{"compound": "ZnAl2GeO6", "space_group": "R3", "method": "HSE06", "theoretical minimum direct band gap [eV]": 5.80}
{"compound": "Li2BC", "space_group": "R3m", "method": "r2SCAN", "magnetic moment per atom [Bohr magnetons per atom]": 0.00}
{"compound": "LiTbRh2P2", "space_group": "No. 164", "method": "r2SCAN", "density ρ [g/cm³]": 7.93, "DOS at the Fermi level [per eV per atom]": 0.34}
{"compound": "ScZrHg", "space_group": "I4mm", "method": "PBE", "atomic volume [Å³/atom]": 22.5}